DFT results

Ag(001)–BaO(001) interface / r²SCAN+rVV10 (remark: this method failed a lab check: a work of adhesion's change between two substrates) / work of separation 0.650 J/m² / work of adhesion (at most twice the metal's surface energy) 0.652 J/m² / contact angle 120 degrees
Fm-3m NbN(100)/Imma Zn<sub>2</sub>SnO<sub>4</sub>(001) [spinel (100)] / r²SCAN+rVV10 / shortest distance across 2.15 Å / interface dipole -0.483 eV